1. polar o-phase (Pca21) Hf0.5Zr0.5O2 (111) film with 2 layers of metal ions and vacuum on both sides, Ps along c, interleaved Hf and Zr atomic layers, H⁺(ads) on the negative surface and OH⁻(ads) on the positive, 1 each per 45 Å² cell: r²SCAN+rVV10 (remark: not checked against measurements) mean bond distance to the cations for 2-coordinate OH on the negatively polarised face 2.20 Å, avg. Bader partial charge of OH (bound to 2 cations, negative polar surface) -0.71 e
2. T-phase (P42/nmc) HfO2 (101) film with 6 layers of metal ions and vacuum on both sides, top and bottom surfaces each with 2 H2O added per 45 Å², Miller indices of the 3.6 × 3.6 × 5.2 Å cell: r²SCAN+rVV10 (remark: not checked against measurements; sensitive to the arrangement of H) average bond length of OH bonded to 2 cations on the surface with the higher vacuum level 2.12 Å, mean q_Bader of OH bound to 2 cations (face with higher E_vac) -0.68 e
3. a free-standing (111) film of 5 cation layers cut from polar orthorhombic (Pca21) ZrO2, polar axis c, 1×2 cell, with 1 × (OH⁻ added on the positive face and H⁺ added on the negative face) per 92 Å² cell: r²SCAN+rVV10 (remark: not checked against measurements) mean bond distance to the cations for 2-coordinate OH on the negatively polarised face 2.22 Å, avg. Bader partial charge of OH (bound to 2 cations, negative polar surface) -0.71 e